First-principles data

RPBE on rescaled rev-vdW-DF2 geometries run on single platinum atom substituted into the ruthenium lattice 3.0 Å beneath the (10-10) face (remark: the same calculation in rev-vdW-DF2 missed its lab check on pure metals) finished: formation energy of substitutional Pt on the Ru site (referenced to the elemental solids) = 0.12 eV, energy change on moving the impurity to this site from an equivalent site 4.6 Å below the surface = 0.19 eV
r2SCAN run on a-InGaZnO4, O atom (bonded to 1 In and 3 Zn; 2.57 Å from the defect) at an O vacancy holding two H (charge 0; as two H on metals; the missing O was bonded to 2 In, 1 Ga and 1 Zn; nearest metals Ga at 2.1 Å, In at 2.2 Å, Zn at 2.3 Å, In at 2.5 Å and Zn at 3.2 Å) (remark: such values missed their lab check; a learned potential made the glass) finished: ¹⁷O quadrupolar coupling constant C_Q = -2.71 MHz, η (EFG) = 0.67
HSE06 run on α-Al2O3, O-site Br, μ_tot(q = +2) = 1 μB, μ_tot(q = +1) = 0 μB, q = +2 in a metastable atomic configuration (remark: one charge is never the lowest (negative U); such values missed their lab check) finished: accepting-mode phonon energy ħΩ for charge state +2, along the +2/+1 configuration coordinate = 28 meV, Franck–Condon shift dFC in charge state +1, from the geometry of charge state +2 = 1.59 eV, HR factor, q = +1, starting at the q = +2 geometry = 38, accepting-mode phonon energy ħΩ for charge state +1, along the +2/+1 configuration coordinate = 35 meV, PL FWHM (0 K, electron capture, initial charge +2) = 0.70 eV
r2SCAN run on TaAs [I4_1md, No. 109], unsupported Ø 0.8 nm nanowire with [110] axial orientation, made, 14 atoms per unit cell, composition Ta7As7 (remark: partly reconstructed from the ideal cut) finished: theoretical band gap = 0.05 eV
HSE06 run on monoclinic HfO2, Hf-site Na, charge -2, spin 1/2, about C1 symmetry, nucleus: Hf with 7 O at 2.04 to 2.26 Å, 4.01 Å from the atom with the most spin (remark: this charge is never the stable one; the isotropic part lacks core polarization) finished: isotropic hyperfine coupling constant of ¹⁷⁷Hf = 10.7 MHz, ¹⁷⁷Hf anisotropic hyperfine parameter b (A∥ = a + 2b) = 3.00 MHz
scalar-relativistic r2SCAN run on pair of neutral Na and Rh atoms in vacuum, lowest-energy spin-unrestricted solution found finished: net unpaired electron count at an internuclear distance of 2.4 Å = 2
r2SCAN+rVV10 with PBEsol's Born charges and ε∞ run on Zr-doped SrTiO3 perovskite (6 Zr replacing Ti per 8 f.u.), single SQS cell clamped at its stress-free shape and volume, P21 space group, pseudocubic setting with a ≤ b ≤ c, one domain, T = 0 K (remark: this method missed its lab check; the cell is polar, so this may be a frozen ferroelectric's response; omits the quantum motion that keeps real SrTiO3 non-polar) finished: lowest principal static dielectric constant = 35.3, median eigenvalue of the static permittivity tensor εs = 43.7, static dielectric constant κ along the highest-permittivity principal axis = 58.5
ωB97M-V without VV10//ωB97X-D3(BJ) run on gaseous PH2(OMe), name: methoxyphosphine finished: dipole moment = 1.79 D
RPBE run on Ir_4 on clean RuO2(110), lowest-energy structure found, unreacted with the surface (remark: the same calculation in r2SCAN+rVV10 missed its lab check; rests on an intact structure that is metastable against reacting with the surface; the slab's magnetism may be an artefact) finished: binding energy per atom relative to isolated adatoms (positive = bound) = 1.10 eV, binding energy of one atom to the rest of the adsorbed cluster, relative to an isolated adatom (positive if bound) = 2.39 eV, energy to split into supported clusters of 2 and 2 atoms = 2.48 eV
LC-ωPBE-D3(BJ)/SMD//B3LYP-D4 run on the aqueous cleavage of the Si-O bond of Si(OH)3-OGe(OH)3 (a cluster model of SiGe's oxide) by acid hydrolysis with H3O⁺, 3 further explicit waters, etchant at 1 mol/L, associative path (remark: this method missed its lab check; probably too high, as the hydronium must stay beside the bond) finished: free energy of activation ΔG_act (25 °C, max. rise from reactants or any prior minimum) = 88.0 kJ mol⁻¹, lg(k/s⁻¹) per bond from Eyring theory at 25 °C and c(etchant) = 1 mol/L = -2.6
r2SCAN+rVV10 run on freestanding (111)-oriented Hf0.5Zr0.5O2 thin film 8 cation layers thick, cut from the ferroelectric orthorhombic Pca2_1 phase, polar c axis, layer-by-layer Hf/Zr ordering, 4 adsorbed H2O per face per 45 Å² surface unit cell (remark: not checked against measurements; includes the effect of the field from its faces' net charge) finished: excess normal force per unit width per face along the 7.14 Å cell edge (positive in tension) = -1.78 N/m, excess stress per surface transverse to the 7.14 Å cell edge (positive values tensile) = -0.79 N/m, absolute excess shear stress per surface along the 7.14 Å lattice vector = 0.33 N/m
B2GP-PLYP-D3(BJ)//ωB97X-D3(BJ) run on process IrO2H(g) + e⁻ → IrO2(g) + H⁺(g) + 2e⁻ (remark: not checked against measurements) finished: thermochemical reaction threshold ΔE(0 K) = 17.05 eV
r2SCAN-D4/SMD//B3LYP-D4 with 12 explicit outer waters run on aqueous-phase ligand substitution step [TiO(H2O)5]²⁺ + C3H4O4 ⇄ [TiO(C3H4O4)(H2O)4]²⁺ + H2O, ligand, in any protonation state: malonate (remark: not checked against measurements, and ωB97M-V/SMD's mean absolute error on binding constants is 1.8 log units) finished: base-10 logarithm of the equilibrium constant at 25 °C = 0.2
PBEsol run on 2H-MoS2 [P6_3/mmc, No. 194], S-site O complexed with an interstitial H atom, 2H polytype, at the measured lattice, charge +1, C3v symmetry, local vibrational mode: the highest of 3, mainly a stretch of O-H finished: harm. freq. = 3460 cm-1
PBE0-D3(BJ)//ωB97X-D3(BJ) run on gaseous WOCl, name: chlorooxotungsten (remark: the doublet is spin-contaminated, so the true gap may differ much) finished: electronic energy difference E(doublet) − E(quartet) = 0.55 eV
PBEsol run on C interstitial at the coincidence-site interface between Si-terminated NiSi2(111) and Ta-terminated WC-type TaN(0001), one solute per 0.88 nm² of interface, lattice-matched at 7:12 surface cells with a 10.9° twist, mismatch strain of -1% and -1% taken up by TaN (remark: the same calculation in r2SCAN missed its lab check; an idealized interface, with no sites tried inside the TaN; the conductor would break within itself first) finished: change in ideal work of separation per segregant atom, Rice-Wang thermodynamic model, segregant on the NiSi2 fracture surface (negative if embrittling) = 1.46 eV
ωB97M-V//ωB97X-D3(BJ) run on gaseous Si(OMe)2(OiPr), name: isopropoxodimethoxosilicon finished: Si(3p) character of the hole left by vertical ionisation = 30 %, O(2p) character of the hole left by vertical ionisation = 29 %, Si(3s) character of the hole left by vertical ionisation = 27 %, hole-orbital weight outside the occupied free-atom shells (vertical ionization) = 6 %, √⟨r²⟩ of the orbital emptied upon vertical ionization = 1.7 angstrom
r2SCAN-D4//PBE0-D3(BJ) run on gas-phase reaction Hf(MeCp)(NMe2)3 → Hf(MeCp)H(NMe2)2 + MeN=CH2 (remark: not checked against measurements) finished: single-step enthalpy barrier at 298 K = 193.4 kJ mol⁻¹
optB86b-vdW on r2SCAN geometries run on Re [P63/mmc], Ni migration by the vacancy mechanism, on Re's site, paired with a vacancy of Re (remark: not checked against measurements) finished: migration barrier within the (001) plane = 1.85 eV, upper bound on the migration barrier for three-dimensional diffusion = 1.92 eV, maximum saddle-point energy of the dopant-moving jumps, with the lowest dopant–vacancy pair as zero = 1.85 eV, impurity–vacancy binding energy (positive if attractive) = 0.09 eV
ωB97M-V//ωB97X-D3(BJ) run on gas-phase ion-pair formation e⁻ + SiMe(OH)2 → Si(OH)2⁺ + CH3⁻ + e⁻ (remark: not checked against measurements) finished: thermochemical reaction threshold ΔE(0 K) = 10.65 eV
r2SCAN+rVV10 run on ZrO2 (amorphous), reaction Zr-O + H2 → Zr-H + H-O of one molecule with one Zr-O bond, minimum from a search over such bonds (remark: this method missed its lab check on reaction energies; a learned potential made the glass; the search is unsure in glasses with a metal; the attacked bond doesn't fully break; includes a lasting rearrangement of the glass) finished: ΔEr with respect to the isolated gas molecule and the empty glass host (exothermic if < 0) = 0.39 eV
RPBE//rev-vdW-DF2 run on reaction H2* → 2 H* on Si-terminated tetragonal MoSi2(112) precovered with 16.9 F per nm², in-plane cell area 1.24 nm² (remark: the surface itself rearranges; the barrier may be too high, as the path starts above the reactants' lowest state; the layer rearranges into a higher form than its reference, and a lower one may exist; may include a further rebuilding of the surface; the saddle is mainly another motion than the bond's breaking) finished: ETS − EIS, with the adsorbed reactant as initial state = 1.46 eV, reverse reaction barrier with respect to separately adsorbed products = 1.39 eV
ωB97M-V//ωB97X-D3(BJ) run on dissociative ionization of gas-phase Zn(SiCl3)Cl by electron impact to give Zn(SiCl3)⁺ + Cl + 2e⁻ (remark: not checked against measurements) finished: thermochemical reaction threshold ΔE(0 K) = 11.73 eV
r2SCAN-D4/SMD//B3LYP-D4 run on aqueous cleavage of the Ga-O bond of Ga(OH)2(H2O)-OZn(OH)(H2O)2 (a cluster model of an oxide of In, Ga, Zn or Sn, such as IGZO or ITO) by oxalic acid, with 3 extra explicit water molecules and 1 M etchant, route where the new group first attaches to the metal (remark: this method missed its lab check; the change with temperature is unreliable; rough, as its top isn't a saddle; the metal has fewer neighbors than in many solids, so may react far more easily than its film; the metal may hold too few waters; ωB97M-V's barriers on metals are below measured ones; forms with a further bridge, which can be much lower, were left out) finished: lg(k/s⁻¹) per bond from Eyring theory at 80 °C and c(etchant) = 1 mol/L = 6.4
ωB97M-V//ωB97X-D3(BJ) run on gas-phase dissociation HfCl3(OiPr)⁺ → HfCl2(OiPr)⁺ + Cl (remark: not checked against measurements) finished: energy of dissociation at 0 K = 2.17 eV
a collision-limit estimate on r2SCAN-D4//PBE0-D3(BJ) run on gas-phase reaction BiCl2(NMe2) → BiCl2 + NMe2 (remark: not checked against measurements) finished: log10 of an upper bound on the high-pressure rate constant in s⁻¹ at 200 °C = 0.5, log10 of an upper bound on the high-pressure rate constant in s⁻¹ at 300 °C = 3.7, log10 of an upper bound on the high-pressure rate constant in s⁻¹ at 400 °C = 6.0
ωB97M-V/C-PCM//B3LYP-D4 run on the aqueous cleavage of the Si-O bond of Si(CH3)(OH)2-OSiH3 (a cluster model of a low-k organosilicate) by water (helped by HF), 3 further explicit waters, etchant at 1 mol/L, direct path with no adduct (remark: this method missed its lab check) finished: ΔGRC relative to isolated reactants (T = 25 °C) = 24.1 kJ mol⁻¹, ΔGTS vs. isolated reactants (Si–O formation + Si–O scission + 5 H transfers, T = 25 °C) = 103.5 kJ mol⁻¹, ΔGPC relative to isolated reactants (T = 25 °C) = 49.9 kJ mol⁻¹
rev-vdW-DF2 run on O in place of one Si atom 2.5 Å below the Si-terminated tetragonal WSi2(112) surface (remark: this method missed its lab check on pure metals; metastable, as a structure with a displaced host atom lies over 1 eV lower) finished: E_sub (O from H2O(g) − H2(g), Si to Si(s)) = 2.95 eV, energy change on moving the impurity to this site from an equivalent site 4.4 Å below the surface = -0.35 eV
RPBE at r2SCAN's lattice run on diamond cubic Si [Fd-3m], B on Si's site next to N on Si's site, charge 0, C3v symmetry, local vibrational mode: the 2nd highest of 2, 2-fold degenerate finished: vibrational wavenumber in the harmonic approximation using a cell with 64 sites and a single k point = 641 cm-1
transition-state theory on ωB97M-V//r2SCAN+rVV10 run on a-Ta2O5 with an OH site density of 4.7 sites/nm², bis(acetylacetonato)dioxomolybdenum adsorbed, A = 1.27 nm² per cell (remark: not checked against measurements; one patch of a glass that a learned potential made; the slab has a lower form) finished: Ea(molecular desorption, 250 °C) in the Arrhenius rate law = 1.83 eV, log10 of the molecular desorption rate constant in s⁻¹ at 150 °C = -0.2, log10 of the molecular desorption rate constant in s⁻¹ at 250 °C = 4.0, log10 of the molecular desorption rate constant in s⁻¹ at 350 °C = 6.8, log10 of the molecular desorption rate constant in s⁻¹ at 450 °C = 8.8
harmonic transition-state theory on optB88-vdW//rev-vdW-DF2 run on surface reaction Mo(NH)F6(ads) → Mo(HF)NF5(ads) on Mo/N-terminated β-Mo2N(001) (remark: the same calculation in rev-vdW-DF2 missed its lab check on barriers; a reactant or product has no intact minimum; further bonds break past the saddle) finished: log10 kf(200 °C) in s⁻¹ = 4.8, log10 kf(300 °C) in s⁻¹ = 6.2, log10 kf(400 °C) in s⁻¹ = 7.2
ωB97M-V/SMD//B3LYP-D4 with no outer waters run on the aqueous conversion of [CeBr(H2O)8]²⁺ (tricapped trigonal prismatic, doublet) to [CeBr(H2O)7]²⁺ (dodecahedral, doublet), balanced by liquid water (remark: not checked against measurements) finished: change in standard Gibbs free energy at 25 °C = 4.1 kJ mol⁻¹